1. RbBr (R3m), on the lattice of RbCl: r²SCAN theoretical minimum direct band gap 5.082 eV; vs measured: unstrained RbBr (Fm-3m): band gap 7.7 eV (single crystal)